Compound  Symmetry  Functional  Remark  Hole eff. mass (directional harmonic avg.) [m0]
CsKMgS2  P-4m2  DFT-LDA  doubtful  1.412